First-principles data

Crystal & System & Functional & Result \\
\hline
first transition state in the aqueous cleavage of the Si-C bond of SiF3-CH2SiH3 (a cluster model of SiC or SiCO) by H3PO4 & 3 further explicit waters, etchant at 1 mol/L, associative path; at this point: 2 Si-O bonds form & B3LYP-D4/C-PCM & silicon–carbon separation along the bond to the leaving group 1.874 Å; modulus of the imaginary frequency ωi 82 cm^-1 \\
the product complex of the gas-phase ligand exchange Ni(CH2CHCH2)Cp + SiH2I2 → NiCpI + SiH2ICH2CHCH2 & singlet & ωB97X-D3(BJ) & Si–C separation for the bond created by the reaction 1.87 Å; MBO(Si–C) for the bond formed during the reaction 1.05 \\
intermediate, Si-C cleavage in Si(CH3)(OH)2-CH3 by OH⁻ (aq), low-k OSG cluster model & 3 further explicit waters, etchant at 1 mol/L, associative path; at this point: adduct & B3LYP-D4/C-PCM & silicon–carbon separation along the bond to the leaving group 1.895 Å \\
the second transition state in the aqueous oxidation of the Si-C bond of Si(OSiH3)(OH)2-CH3 (a cluster model of a low-k organosilicate) by H2O2 & 3 further explicit waters, etchant at 1 mol/L, multistep oxidation; at this point: C-O forms, Si-C breaks and O-O breaks & B3LYP-D4/C-PCM & silicon–carbon separation along the bond to the leaving group 1.987 Å; modulus of the imaginary frequency ωi 554 cm^-1 \\
the first transition state in the aqueous oxidation of the Si-C bond of Si(OH)F2-CH3 (a cluster model of a low-k organosilicate) by HO2⁻ & 3 further explicit waters, etchant at 1 mol/L, multistep oxidation; at this point: Si-O forms & B3LYP-D4/C-PCM & silicon–carbon separation along the bond to the leaving group 1.837 Å; modulus of the imaginary frequency ωi 73 cm^-1; length of the forming Si–O bond 2.848 Å; angle between the incoming and leaving groups at the reaction center 80 ° \\
second transition state in the aqueous oxidation of the Si-C bond of SiF3-CH2SiH3 (a cluster model of SiC or SiCO) by peracetic acid & 3 further explicit waters, etchant at 1 mol/L, multistep oxidation; at this point: C-O forms, Si-C breaks and O-O breaks & B3LYP-D4/C-PCM & silicon–carbon separation along the bond to the leaving group 2.012 Å; modulus of the imaginary frequency ωi 568 cm^-1 \\
SiF3-CH2NH2(aq) & reactant, before attack at the bond written as a dash & B3LYP-D4/C-PCM & silicon–carbon separation along the bond to the leaving group 1.837 Å \\
intermediate in the aqueous cleavage of the Si-C bond of Si(OH)3-CH3 (a cluster model of a low-k organosilicate) by HF & 6 further explicit waters, etchant at 1 mol/L, associative path; at this point: adduct & B3LYP-D4/C-PCM & silicon–carbon separation along the bond to the leaving group 1.863 Å; new Si–F bond length 1.706 Å; angle subtended at the central atom by the added group and the leaving group 97 ° \\
intermediate in the aqueous oxidation of the Si-C bond of Si(OSiH3)2(OH)-CH3 (a cluster model of a low-k organosilicate) by H2O2 & 3 further explicit waters, etchant at 1 mol/L, multistep oxidation; at this point: adduct & B3LYP-D4/C-PCM & silicon–carbon separation along the bond to the leaving group 1.878 Å \\
first transition state in the aqueous cleavage of the Si-C bond of SiF3-CH2SiH3 (a cluster model of SiC or SiCO) by two HF & 3 further explicit waters, etchant at 1 mol/L, its parts already together, associative path; at this point: Si-F forms and H transfer & B3LYP-D4/C-PCM & silicon–carbon separation along the bond to the leaving group 1.830 Å; modulus of the imaginary frequency ωi 138 cm^-1; length of the forming Si–F bond 2.338 Å; angle between the incoming and leaving groups at the reaction center 83 ° \\
the first intermediate in the aqueous cleavage of the Si-C bond of SiF3-C≡CH (a cluster model of a low-k film, as made or after a plasma) by water & 3 further explicit waters, in pure water, associative path; at this point: adduct & B3LYP-D4/C-PCM & silicon–carbon separation along the bond to the leaving group 1.836 Å; new Si–O bond length 1.722 Å; angle subtended at the central atom by the added group and the leaving group 122 ° \\